- (101) face of alpha-cristobalite SiO$_2$ carrying 4.9 hydroxyls per square nanometre as single silanols, surface O atom (bonded to H and Si, and to Zr of the adsorbate; level with the adsorbate-free surface's top heavy atom) beside the adsorbed product of the step O-Zr(C5H5)(NMe2)2* + H → O-Zr(C5H5)(NMe2)* + HNMe2 (earlier: ZrCp(NMe2)3 binds at O-H and loses NMe2 as HNMe2), adsorbed at a surface density of 0.61 × 10¹⁴ per cm²: r²SCAN on r²SCAN+rVV10 geometries (remark: the product may have lower forms) Bader charge of O (ground state) -1.47 e